When C11H11F5O3S (P-1, #2) is calculated with r2SCAN+rVV10, the computed least direct gap is 2.58 eV.

We ran HSE on Mg3IrH5 (C2, #5) and found that its computed least direct gap is 1.80 eV, its computed band gap with spin-orbit coupling is 0.45 eV and its computed least direct gap with spin-orbit coupling is 1.80 eV.

We ran r2SCAN+rVV10 on MnTiS4 (P2/m) and found that its computed least direct gap is 0.17 eV.

We ran HSE on Bi3TiSbO9 (P2_1, #4) and found that its computed least direct gap is 4.42 eV, its computed band gap with spin-orbit coupling is 3.81 eV and its computed least direct gap with spin-orbit coupling is 3.99 eV.

When Cu2Te2O5Br2 (P-4, #81) is calculated with r²SCAN, the computed least direct gap is 1.30 eV and the computed band gap with spin-orbit coupling is 1.24 eV.

We ran r2SCAN+rVV10 on Na2TlPuCl8 (P2/m, #10) and found that its computed least direct gap is 0.22 eV and its computed band gap with spin-orbit coupling is 0.00 eV.

We ran HSE on RbKAgH3 (P2_1/m, #11) and found that its computed least direct gap is 3.33 eV and its computed band gap with spin-orbit coupling is 3.22 eV.

We ran HSE on K4OBrCl (Cmcm, #63) and found that its computed least direct gap is 2.20 eV and its computed band gap with spin-orbit coupling is 2.20 eV.

When CePmCl5 (P2_1/m, #11) is calculated with HSE (remark: 4f levels left out), the computed least direct gap is 1.50 eV.

When K2PbMnI6 (R-3, #148) is calculated with r2SCAN+U+rVV10, the computed least direct gap is 2.76 eV and the computed band gap with spin-orbit coupling is 2.33 eV.

When BaGdCuSe2S (Cmcm, #63) is calculated with HSE, the computed least direct gap is 2.22 eV.

We ran HSE on BaAgPuSe3 (Cmcm) and found that its computed least direct gap is 1.76 eV.